DFT results

Q: What does r2SCAN ΔSCF on r2SCAN+rVV10 geometries give for a Mo atom (in Cl2MoO; bonded to O and 2 Cl, and to 2 Si and 2 Ti of the surface) of reacted MoOCl4 (split into Cl2Mo (on Si and Ti), O (on Si and Ti) and 2 × Cl (on Ti)) on bare C54-TiSi2(001) (coverage 0.64 per nm²) (remark: its lab check passed, but had no case like this; the thin slab distorts; the surface is metastable, as it has a lower form; its calibration, in a metal, may not carry over; other products may be lower; less sure for a transition metal in a compound)?
A: The Mo 3d5/2 binding energy (referenced to the Fermi level, calibrated to one measured line) is 227.66 eV.

Task: estimate the r2SCAN result for Au at the Al position in Ga$_3$AlP$_4$ (space group P$\bar{4}$3m) (ordered phase of the alloy) (remark: this charge state isn't settled).
Answer: Bader charge on Au for defect charge state q = +1 -0.12 e and Bader charge on Au for defect charge state q = 0 -0.15 e

Task: estimate the harmonic transition-state theory on RPBE//rev-vdW-DF2 result for the reaction Zn(C2H5)2* → Zn(C2H5)* + C2H5* on Ir(111) precovered with 2.5 Me-amd per nm² (1.61 nm² cell, Me-amd: N,N'-dimethylacetamidinate) (remark: the saddle is mainly another motion than the bond's breaking; may be too fast, as any rise to the separated fragments isn't counted).
Answer: log10 of the unblocked reaction probability per gas-surface encounter at 300 °C (no blocking by the layer) -14.3

Q: What does r2SCAN+rVV10 give for initially bare tetragonal SrTiO3(001), TiO2-ended, after replacing 9.9 O per nm² by S (in-plane supercell area: 1.21 nm2) (remark: a rebuilt layer, which a real surface needn't reach)?
A: The VBM of the upper half of the slab vs. vacuum is -6.66 eV and the LUMO energy of the top half of the slab with respect to the vacuum level is -4.66 eV.

Q: What does r2SCAN give for a Zn atom (with a share of the trapped electrons; neighbours O at 1.95, 1.97 and 2.12 Å; nearest metal Zn at 2.60 Å; 1.74 Å from the defect) at an O vacancy (charge 0; the missing O was bonded to 4 Zn; nearest metals Zn at 1.5 Å, Zn at 1.6 Å, Zn at 1.7 Å, Zn at 2.9 Å and Zn at 3.2 Å) in amorphous In-Ga-Zn-O (In:Ga:Zn = 5:1:6) (remark: such values missed their lab check; a learned potential made the glass)?
A: The ⁶⁷Zn C_Q is 18.9 MHz and the asymmetry parameter of the nuclear quadrupole interaction is 0.24.

Task: estimate the r2SCAN result for a threefold-coordinated Ge atom with one dangling bond and three Ge neighbours, near the interface between GeO$_2$ and Ge(001) (1.5 Å into the Ge from interface 2, total charge -1, reaction: Ge-H → bare Ge + H in a nearby bond) (remark: one path at one site in one model; the bonds that change differ from those named; the products have a lower arrangement; not checked against measurements).
Answer: energy of the final state relative to the neutral passivated site alone and an electron at the conduction edge of Ge 1.41 eV

Task: estimate the PBEsol (partly with r2SCAN force constants) + T-matrix result for C at the O position in tetragonal GeO$_2$ (defect charge -1, spin magnetic moment 1 μ$_B$) (remark: not checked against measurements; the defect's scattering is probably a little low; a charged defect's resonance can depend on the cell's size; leaves out scattering by the defect's spin or reorientation).
Answer: lowest resonant phonon-scattering frequency, sharp or broad, from the scattering phase shifts 5.8 THz

Task: estimate the r2SCAN result for migration of the Sn interstitial in Ni$_3$Si (space group Pm$\bar{3}$m).
Answer: Bader charge on Sn at the saddle point 0.38 e, magnetic moment of Sn at the transition state 0 μB, relaxation volume at the saddle point 33.7 Å³, nearest tin-nickel distance at the transition state 2.25 Å and nearest tin-silicon distance at the transition state 2.46 Å

Task: estimate the RPBE on r2SCAN geometries result for Cd at the Zr position in ZrC (space group Fm$\bar{3}$m) (remark: not checked against measurements).
Answer: defect formation energy of dissolved Cd, chemical potentials fixed by bulk Cd and bulk Zr 6.78 eV

Task: estimate the r2SCAN on r2SCAN+rVV10 geometries result for a C atom (in C5HF6O2; bonded to 3 F and C; C-F 1.34 to 1.35 Å, C-C 1.51 Å) of reacted hexafluoroacetylacetone (enol) (split into C5HF6O2 (on Hf and O) and H (on O)) on bare monoclinic-phase HfO$_2$ (001) substrate (adsorbed at an areal density of 0.95/nm²) (remark: the surface is metastable, as it has a lower form; other products may be lower).
Answer: ground-state QTAIM charge of C 1.84 e, C Bader charge (core-hole state, incl. hole charge) 0.85 e and adsorbate Bader electron gain in the core-hole state (overstates charge transfer) 0.17

Q: What does r2SCAN give for interstitial H near the interface of HfO2 on Ga-terminated GaAs(001) (0.1 Å into the amorphous HfO2 from interface 2, the lower cation-terminated (001) face of GaAs against HfO2, bonded to 1 O at charge +1, bonded to 1 Ga + 1 Hf at charge -1) (remark: one site in one model; shallow levels aren't counted)?
A: The stable charge state q at E$_F$ = E$_V$ (GaAs) is 1 e and the stable defect charge state at E$_F$ = E$_C$ of GaAs is -1 e.

Task: estimate the r2SCAN+rVV10 result for a C atom (bonded to 2 C and F, and to W of the surface; one of 2 alike) of intact adsorbed hexafluorobutadiene on bare W(110) (coverage 0.88 per nm²) (remark: at best metastable, as a reacted form is lower).
Answer: smallest bonded C–C distance 1.42 Å, longest C-C bond distance 1.51 Å, C–F bond length 1.44 Å, C–W bond length to the surface 2.21 Å and height above the topmost non-hydrogen atom of the adsorbate-free surface 2.0 Å

Q: What does PBEsol give for a 4-atom platinum nucleus on the clean RuAl(110) surface (best structure from the search, no reaction with the substrate) (remark: the same calculation in r2SCAN+rVV10 missed its lab check; a larger cell may hold a lower, longer shape)?
A: The E$_b$ = [n E$_{adatom}$/slab − E$_{cluster}$/slab − (n − 1) E$_{slab}$]/n is 0.21 eV, the detachment energy of one atom to an isolated adatom is 0.12 eV, the energy per atom relative to the bulk metal is 0.13 eV and the energy cost of dividing into two surface-bound clusters with 2 and 2 atoms is 0.65 eV.

Task: estimate the harmonic transition-state theory on r2SCAN+rVV10//rev-vdW-DF2 result for the reaction Ni(EtCp)2* + H* → Ni(EtCp)* + EtCpH* on Ni/Si-terminated NiSi(111) precovered with 2.6 H per nm² (1.54 nm² cell, EtCpH: 1-ethylcyclopentadiene) (remark: the same calculation in rev-vdW-DF2 missed its lab check on clean surfaces' barriers; the layer rearranges into a higher form than its reference, and a lower one may exist; the barrier may be too low, as DFT didn't follow the whole path; DFT didn't follow the whole path; the saddle is mainly another motion than the bond's breaking; may be too fast, as any rise to the separated fragments isn't counted).
Answer: common logarithm of the rate constant of the forward reaction in s⁻¹ per site, at 200 °C and unit coverages 2.1, common logarithm of the rate constant of the forward reaction in s⁻¹ per site, at 300 °C and unit coverages 4.0 and common logarithm of the rate constant of the forward reaction in s⁻¹ per site, at 400 °C and unit coverages 5.4

Q: What does r2SCAN on r2SCAN+rVV10 geometries give for one H2O molecule in a-GeS$_2$ (one amorphous cell, at the diffusion path's bottleneck, nearest atom 2.97 Å from its center in the gas-free matrix, minimum penetrant–matrix distance H–S 2.76 Å) (remark: not checked against measurements; a learned potential made the glass; what the saddle joins is unconfirmed; the top is approximate, as no saddle converged)?
A: The percolation barrier for permeation through the glass, measured from the free gas is 0.01 eV and the migration barrier from the lowest-energy site to the highest saddle point on the most favorable path through the glass is 0.48 eV.

Q: What does PBEsol give for ZrO$_2$ (polar orthorhombic, No. 29) doped with Y and V on 6.25% and 6.25% of the cation sites respectively (stress-free, Zr$_{28}$Y$_2$V$_2$O$_{64}$ SQS supercell, one configuration) (remark: not checked against measurements)?
A: The unit-cell edge length a is 5.287 Å, the b is 5.050 Å and the c-axis lattice parameter is 5.084 Å.